DFT results

crystal & space group & system & functional & remark & result & observed \\
\hline
C$_{2}$N$_{3}$Nb$_{5}$ & Cm & neutral $\mathrm{V_{Nb}}$ (site 5 of 5), 30-atom cell & r2SCAN & - & electronic density of states near the Fermi level (within about 0.4 eV) 0.384 states/eV per atom & - \\
Al$_{7}$Cu & P2/m & neutral $\mathrm{V_{Al}}$ (site 4 of 5), 32-atom cell & r2SCAN & - & electronic density of states near the Fermi level (within about 0.4 eV) 0.361 states/eV per atom & - \\
B$_{4}$TaZn & Pmmm & $\mathrm{C_{B}}$ (site 2 of 2), 6.25% C & r2SCAN & - & electronic density of states near the Fermi level (within about 0.4 eV) 0.170 states/eV per atom & - \\
LaRu$_{6}$Si$_{4}$Y & P6/mmm & - & PBE & - & electronic density of states near the Fermi level (within about 0.4 eV) 0.826 states/eV per atom & - \\
Al$_{6}$NbTa & P4/mmm & $\mathrm{W_{Nb}}$, 1 in 4 & r2SCAN+rVV10 & - & electronic density of states near the Fermi level (within about 0.4 eV) 0.144 states/eV per atom & - \\
MoNbS$_{4}$ & P-6m2 & $\mathrm{W_{Nb}}$, under +3% of biaxial strain in the (0001) plane, 1 in 4 & GFN1-xTB (tight binding) & - & electronic density of states near the Fermi level (within about 0.4 eV) 0.397 states/eV per atom & - \\
V2SbTeS & P21/m & Fe substituting for V (6-fold site), 25% Fe & PBE & - & electronic density of states near the Fermi level (within about 0.4 eV) 0.647 states/eV per atom; near-E$_{F}$ spin polarization -1.96 %; net μ$_{spin}$ per cell 2.023 μ_B; largest single-site spin moment (m$_{max}$) 1.070 μ_B & - \\
half-Heusler LiInSn & F-43m & - & PBEsol & - & electronic density of states near the Fermi level (within about 0.4 eV) 0.132 states/eV per atom & - \\
C$_{3}$Ta$_{2}$Zr & C2/m & - & LAK & - & electronic density of states near the Fermi level (within about 0.4 eV) 0.268 states/eV per atom & - \\
Ti2AlN & P63/mmc & - & PBE & - & electronic density of states near the Fermi level (within about 0.4 eV) 0.441 states/eV per atom & - \\
L12 Ni3Fe & Pm-3m & Zn substituting for Fe, 25% Zn & SCAN & - & electronic density of states near the Fermi level (within about 0.4 eV) 0.529 states/eV per atom; near-E$_{F}$ spin polarization -46.59 %; net μ$_{spin}$ per cell 16.97 μ_B; largest single-site spin moment (m$_{max}$) 3.113 μ_B & - \\
Hf$_{2}$N$_{3}$Zr$_{2}$ & R3m & $\mathrm{C_{N}}$ (next to 6 Hf), 1 in 12 & PBEsol & doubtful & electronic density of states near the Fermi level (within about 0.4 eV) 0.436 states/eV per atom & - \\
MoNbS$_{8}$W$_{2}$ & Pmm2 & neutral $\mathrm{S_{W}}$ (site 1 of 2), 24-atom cell & GFN1-xTB (tight binding) & - & electronic density of states near the Fermi level (within about 0.4 eV) 0.247 states/eV per atom & - \\
Cu$_{2}$GeSe$_{3}$ & Cm & - & r2SCAN & - & electronic density of states near the Fermi level (within about 0.4 eV) 0.194 states/eV per atom & - \\
Hf4TiC5 & C2/m & Mn substituting for Hf (site 2 of 2), 1 in 12 & PBEsol & - & electronic density of states near the Fermi level (within about 0.4 eV) 0.190 states/eV per atom; near-E$_{F}$ spin polarization 6.75 %; net μ$_{spin}$ per cell 2.486 μ_B; largest single-site spin moment (m$_{max}$) 2.265 μ_B & - \\
Co$_{9}$Cu$_{5}$ & P3m1 & - & rev-vdW-DF2 & - & electronic density of states near the Fermi level (within about 0.4 eV) 0.915 states/eV per atom; near-E$_{F}$ spin polarization -52.17 %; largest single-site spin moment (m$_{max}$) 1.567 μ_B & - \\
TiVI6 & P-31m & neutral I vacancy, 24-atom cell & PBE & - & electronic density of states near the Fermi level (within about 0.4 eV) 0.671 states/eV per atom; near-E$_{F}$ spin polarization 50.64 %; net μ$_{spin}$ per cell 7.988 μ_B; largest single-site spin moment (m$_{max}$) 2.434 μ_B & - \\
Au & Fm-3m & - & r2SCAN & - & electronic density of states near the Fermi level (within about 0.4 eV) 0.295 states/eV per atom; free-carrier plasma energy averaged over all directions 9.035 eV; bulk resistivity × MFP, directional mean 8.630 10⁻¹⁶ Ω m² & plasma energy = 9 eV \\
MoO$_{9}$Re$_{2}$ & Cmmm & neutral $\mathrm{V_{O}}$ (site 3 of 4), 24-atom cell & PBE & doubtful & electronic density of states near the Fermi level (within about 0.4 eV) 0.385 states/eV per atom & - \\
Al$_{2}$Mo$_{2}$NbRu$_{2}$W & P-4m2 & - & PBEsol & - & electronic density of states near the Fermi level (within about 0.4 eV) 0.887 states/eV per atom & - \\
Fe$_{3}$Ni$_{2}$ & P4/mmm & - & PBE & - & electronic density of states near the Fermi level (within about 0.4 eV) 0.819 states/eV per atom; near-E$_{F}$ spin polarization -36.48 %; largest single-site spin moment (m$_{max}$) 2.638 μ_B & Fe0.6Ni0.4 (alloy, Fm-3m): ordered moment = 2.44 μB (polycrystal, for Fe, 298 K, disordered, neutron scattering) \\
C$_{2}$Si$_{3}$ & R-3m & $\mathrm{N_{C}}$ (site 2 of 2), 1 in 16 & PBE & - & electronic density of states near the Fermi level (within about 0.4 eV) 0.186 states/eV per atom & - \\
KSc3VP4 & P-43m & neutral V vacancy, 36-atom cell & LDA & doubtful & electronic density of states near the Fermi level (within about 0.4 eV) 0.670 states/eV per atom & - \\
CGeSi$_{2}$ & R3m & $\mathrm{Sb_{Si}}$ (3-fold site), 7.14% Sb & PBEsol & - & electronic density of states near the Fermi level (within about 0.4 eV) 0.156 states/eV per atom & - \\
Al4Zr2C5 & R-3m & Sn substituting for Al (site 2 of 2), 25% Sn & r2SCAN & - & electronic density of states near the Fermi level (within about 0.4 eV) 0.102 states/eV per atom & - \\
S$_{3}$SeVW & P3m1 & $\mathrm{Sb_{V}}$, 1 in 4 & r2SCAN+rVV10 & - & electronic density of states near the Fermi level (within about 0.4 eV) 0.328 states/eV per atom & - \\
HfTa2C3 & Immm & - & r2SCAN & - & electronic density of states near the Fermi level (within about 0.4 eV) 0.257 states/eV per atom & - \\
Al$_{3}$CuNi$_{2}$ & P4mm & $\mathrm{Ga_{Ni}}$ (next to 9 Al, 1 Cu and 4 Ni), 1 in 8 & PBEsol & - & electronic density of states near the Fermi level (within about 0.4 eV) 0.321 states/eV per atom & - \\
CaCu5-type Cu$_{5}$La & - & $\mathrm{Hf_{La}}$, 25% Hf & PBE & - & electronic density of states near the Fermi level (within about 0.4 eV) 0.604 states/eV per atom & - \\
N$_{6}$NbTa$_{2}$V$_{3}$ & P-6 & - & PBE & - & electronic density of states near the Fermi level (within about 0.4 eV) 0.234 states/eV per atom & - \\
N$_{3}$NbTa$_{2}$ & P-62c & - & PBE & - & electronic density of states near the Fermi level (within about 0.4 eV) 0.118 states/eV per atom & - \\
Fe$_{5}$Ni$_{4}$Pt & P4/mmm & - & r2SCAN & - & electronic density of states near the Fermi level (within about 0.4 eV) 0.652 states/eV per atom; near-E$_{F}$ spin polarization -55.12 %; largest single-site spin moment (m$_{max}$) 3.050 μ_B & - \\